With r2SCAN, we obtain for Au5InSb (P4/mmm) a nearest-neighbour bond length d(Au–Sb) of 2.89 Å and a nearest-neighbour bond length d(Au–In) of 2.93 Å.